formula & space group & theory & result & lab value \\
\hline
CsClO$_4$ & I4$_1$/amd & r2SCAN meta-GGA & density ρ 3.46 g/cc; decomposition energy ΔE$_d$ (compound minus competing phases) 18 meV/atom; cohesive energy (E$_{coh}$) 2.97 eV atom⁻¹ & CsClO4 (Pnma): density 3.33 g/cm³ (277 K) \\
CoThCl$_6$ & P2$_1$/c & r²SCAN+U & density ρ 3.81 g/cc; decomposition energy ΔE$_d$ (compound minus competing phases) 11 meV/atom & - \\
CaCdVO$_3$Te & P2$_1$ & r2SCAN meta-GGA & density ρ 4.40 g/cc; decomposition energy ΔE$_d$ (compound minus competing phases) 64 meV/atom; cohesive energy (E$_{coh}$) 4.92 eV atom⁻¹ & - \\
InW$_2$N$_5$ & Cc & r2SCAN meta-GGA & density ρ 8.57 g/cc; decomposition energy ΔE$_d$ (compound minus competing phases) 230 meV/atom; cohesive energy (E$_{coh}$) 5.43 eV atom⁻¹ & - \\
In$_2$GeO$_2$ & P2$_1$ & r2SCAN meta-GGA & density ρ 5.37 g/cc; cohesive energy (E$_{coh}$) 3.99 eV atom⁻¹ & - \\
MoFeSi & Pnma & DFT (PBEsol) & density ρ 8.07 g/cc; decomposition energy ΔE$_d$ (compound minus competing phases) 29 meV/atom; density of states at the Fermi level 0.59 per eV per atom & - \\
PtGaAl & Cmce & r2SCAN meta-GGA & density ρ 9.64 g/cc; decomposition energy ΔE$_d$ (compound minus competing phases) 43 meV/atom; cohesive energy (E$_{coh}$) 4.80 eV atom⁻¹; density of states at the Fermi level 0.33 per eV per atom & - \\
CsNa2YBi2 & Pbcm & r2SCAN meta-GGA & density ρ 4.88 g/cc; decomposition energy ΔE$_d$ (compound minus competing phases) 25 meV/atom; cohesive energy (E$_{coh}$) 2.64 eV atom⁻¹ & - \\
Ta$_2$CO$_7$ & P$\bar{1}$ & r²SCAN+rVV10 & density ρ 6.64 g/cc; decomposition energy ΔE$_d$ (compound minus competing phases) 47 meV/atom; cohesive energy (E$_{coh}$) 6.99 eV atom⁻¹ & - \\
YAl$_4$N$_5$ & Pmn2$_1$ & r2SCAN meta-GGA & density ρ 3.88 g/cc; decomposition energy ΔE$_d$ (compound minus competing phases) 102 meV/atom; cohesive energy (E$_{coh}$) 5.84 eV atom⁻¹ & - \\
ZrMn$_2$FeIr$_4$Ga$_2$ & P4/mmm & r2SCAN meta-GGA & density ρ 13.44 g/cc; decomposition energy ΔE$_d$ (compound minus competing phases) 126 meV/atom; cohesive energy (E$_{coh}$) 5.55 eV atom⁻¹; density of states at the Fermi level 0.36 per eV per atom & - \\
BaRh$_2$SiS$_6$ & C2 & r2SCAN meta-GGA & density ρ 4.22 g/cc; cohesive energy (E$_{coh}$) 4.56 eV atom⁻¹ & - \\
Hf4Mo5Mn3 & P-6m2 & r2SCAN meta-GGA & density ρ 10.90 g/cc; cohesive energy (E$_{coh}$) 5.41 eV atom⁻¹; density of states at the Fermi level 0.799 per eV per atom & - \\
Ca$_7$LaCo$_8$N$_8$ & P$\bar{4}$m2 & r2SCAN meta-GGA & density ρ 4.60 g/cc; decomposition energy ΔE$_d$ (compound minus competing phases) 26 meV/atom; density of states at the Fermi level 0.14 per eV per atom & - \\
MgFeInO$_4$ & R3m & r²SCAN+U & density ρ 5.20 g/cc; decomposition energy ΔE$_d$ (compound minus competing phases) 31 meV/atom & - \\
Sn3VO5 & P1 & r²SCAN+U+rVV10 & density ρ 5.50 g/cc; decomposition energy ΔE$_d$ (compound minus competing phases) 169 meV/atom & - \\
AgAsSe$_3$ & P2$_1$/c & r²SCAN+rVV10 & density ρ 5.80 g/cc; decomposition energy ΔE$_d$ (compound minus competing phases) 20 meV/atom; cohesive energy (E$_{coh}$) 2.96 eV atom⁻¹ & - \\
ScTiCoPd5 & P4/mmm & r2SCAN meta-GGA & density ρ 9.60 g/cc; decomposition energy ΔE$_d$ (compound minus competing phases) 30 meV/atom; cohesive energy (E$_{coh}$) 4.91 eV atom⁻¹; density of states at the Fermi level 0.42 per eV per atom & - \\
LuOsPd & P1 & r2SCAN meta-GGA & density ρ 14.72 g/cc; decomposition energy ΔE$_d$ (compound minus competing phases) 87 meV/atom; cohesive energy (E$_{coh}$) 6.11 eV atom⁻¹; density of states at the Fermi level 0.65 per eV per atom & - \\
ordered ZnSe$_{0.875}$S$_{0.125}$ & C2 & HSE06 hybrid DFT & density ρ 5.06 g/cc; decomposition energy ΔE$_d$ (compound minus competing phases) 4 meV/atom & - \\
Mg$_2$WSe$_4$ & P3m1 & r²SCAN+rVV10 & density ρ 6.20 g/cc; decomposition energy ΔE$_d$ (compound minus competing phases) 365 meV/atom; cohesive energy (E$_{coh}$) 4.00 eV atom⁻¹ & - \\
HfMoO5 & P21/c & r²SCAN+rVV10 & density ρ 6.21 g/cc; decomposition energy ΔE$_d$ (compound minus competing phases) 22 meV/atom; cohesive energy (E$_{coh}$) 6.68 eV atom⁻¹ & - \\
Cu$_3$SiO$_3$ & P1 & r2SCAN meta-GGA & density ρ 5.02 g/cc; decomposition energy ΔE$_d$ (compound minus competing phases) 74 meV/atom; cohesive energy (E$_{coh}$) 4.99 eV atom⁻¹; density of states at the Fermi level 0.11 per eV per atom & - \\
Bi$_2$SiTe$_5$ & P$\bar{1}$ & r²SCAN+rVV10 & density ρ 6.62 g/cc; decomposition energy ΔE$_d$ (compound minus competing phases) 24 meV/atom; cohesive energy (E$_{coh}$) 3.00 eV atom⁻¹; density of states at the Fermi level 0.15 per eV per atom & - \\